Formula  Space group  Case  Method  Remark  Result
PtN<sub>2</sub>O<sub>2</sub>  R-3m, no. 166  +4.5% biaxial strain in the (0001) plane  MACE-MPA-0+D3(BJ) (machine-learned potential)  doubtful: it relaxed to a cell whose proportions differ from the given one's by over 8%  energy relative to the unstrained cell 38.78 meV/atom; mean in-plane stress, positive in tension 8.050 GPa
Ga<sub>2</sub>AlP<sub>2</sub>As  I-4m2, no. 119  -1.5% biaxial strain in the (001) plane  DFT (LDA)  -  energy relative to the unstrained cell 4.053 meV/atom; mean in-plane stress, positive in tension -2.082 GPa
Cs2SeCl4Br2  I4/mmm  +3% biaxial strain in the (001) plane  PET-OMat-S (machine-learned potential)  -  energy relative to the unstrained cell 2.731 meV/atom; mean in-plane stress, positive in tension 0.382 GPa
rutile GeO2  P42/mnm  -0.8% uniaxial strain along [001]  SevenNet-l3i5 (machine-learned potential)  -  energy relative to the unstrained cell 0.748 meV/atom; uniaxial stress, positive in tension -3.098 GPa
CaSn2Se3  Immm  +1.5% shear strain between [001] and [010]  PET-OMat-S+D3(BJ) (machine-learned potential)  -  energy relative to the unstrained cell 0.251 meV/atom; shear stress 0.209 GPa
LiSnAs  R-3m  -3% biaxial strain in the (10-10) plane  SOGGA  -  energy relative to the unstrained cell 11.11 meV/atom; mean in-plane stress, positive in tension -2.752 GPa
SrMgSe<sub>2</sub>  R-3m, no. 166  +1.5% biaxial strain in the (0001) plane, other dimensions held  DFT (r2SCAN)  -  energy relative to the unstrained cell 4.181 meV/atom; mean in-plane stress, positive in tension 1.787 GPa
chalcopyrite CuAlS<sub>2</sub>  I-42d, no. 122  +3% biaxial strain in the (110) plane  DFT-PBEsol  -  energy relative to the unstrained cell 15.80 meV/atom; mean in-plane stress, positive in tension 4.596 GPa
γ-TeO<sub>2</sub>  -  +3% shear strain between [010] and [001]  DFT-PBEsol  -  energy relative to the unstrained cell 2.039 meV/atom; shear stress 1.435 GPa
Ge<sub>2</sub>SiC  Pmm2, no. 25  +1.5% biaxial strain in the (001) plane  PET-MAD-S 1.6 (machine-learned potential)  doubtful: it relaxed to a cell whose proportions differ from the given one's by over 8%  energy relative to the unstrained cell 4.127 meV/atom; mean in-plane stress, positive in tension 2.740 GPa
HgZnSeS  Cc  -1.2% uniaxial strain along [010]  DFT-PBEsol  -  energy relative to the unstrained cell 0.677 meV/atom; uniaxial stress, positive in tension -0.763 GPa
Hg<sub>3</sub>In<sub>3</sub>As<sub>2</sub>PSe<sub>3</sub>  Cm, no. 8  +3% biaxial strain in the (010) plane  DFT (r2SCAN)  -  energy relative to the unstrained cell 15.01 meV/atom; mean in-plane stress, positive in tension 2.814 GPa
SiC  Imm2, no. 44  +2.25% biaxial strain in the (010) plane  CHGNet 0.3.0 (machine-learned potential)  -  energy relative to the unstrained cell 12.37 meV/atom; mean in-plane stress, positive in tension 7.569 GPa
InGa<sub>3</sub>PSb<sub>3</sub>  P3m1, no. 156  +2% uniaxial strain along [0001], other dimensions held  PET-OMat-S (machine-learned potential)  -  energy relative to the unstrained cell 3.232 meV/atom; uniaxial stress, positive in tension 1.768 GPa
PbSi<sub>5</sub>  C2/m, no. 12  +2.4% biaxial strain in the (001) plane  DFT-PBEsol  -  energy relative to the unstrained cell 12.86 meV/atom; mean in-plane stress, positive in tension 3.682 GPa
TlTeS  P1, no. 1  +2.25% biaxial strain in the (001) plane, other dimensions held  r²SCAN+SOC  -  energy relative to the unstrained cell 3.209 meV/atom; mean in-plane stress, positive in tension 0.676 GPa
GeSi<sub>10</sub>C  P3m1, no. 156  +1.5% biaxial strain in the (11-20) plane  r²SCAN+rVV10  -  energy relative to the unstrained cell 5.491 meV/atom; mean in-plane stress, positive in tension 3.185 GPa
MgZrN<sub>2</sub>  R-3m, no. 166  -2% biaxial strain in the (0001) plane  DFT (r2SCAN)  -  energy relative to the unstrained cell 16.05 meV/atom; mean in-plane stress, positive in tension -11.34 GPa
SnSi<sub>3</sub>  Imm2, no. 44  -1.6% uniaxial strain along [001]  DFT (r2SCAN)  -  energy relative to the unstrained cell 2.586 meV/atom; uniaxial stress, positive in tension -2.205 GPa
Zr<sub>3</sub>SSe<sub>5</sub>  P3m1, no. 156  +1% biaxial strain in the (0001) plane  DFT (LDA)  -  energy relative to the unstrained cell 1.639 meV/atom; mean in-plane stress, positive in tension 1.308 GPa
SiTe<sub>2</sub>  Ibam, no. 72  +1.5% biaxial strain in the (001) plane, other dimensions held  rVV10  -  energy relative to the unstrained cell 1.333 meV/atom; mean in-plane stress, positive in tension 0.414 GPa
Pb<sub>4</sub>SnS<sub>4</sub>Se  R-3m, no. 166  +2% biaxial strain in the (0001) plane  PET-MAD-S 1.6 (machine-learned potential)  -  energy relative to the unstrained cell 4.687 meV/atom; mean in-plane stress, positive in tension 1.399 GPa
Ta5Pd2  I4/mmm  +2.4% biaxial strain in the (001) plane  MACE-MPA-0 (machine-learned potential)  -  energy relative to the unstrained cell 16.54 meV/atom; mean in-plane stress, positive in tension 6.163 GPa
MgCdSe<sub>2</sub>  P-4m2, no. 115  -1.5% biaxial strain in the (100) plane  DFT-PBEsol  -  energy relative to the unstrained cell 2.758 meV/atom; mean in-plane stress, positive in tension -1.077 GPa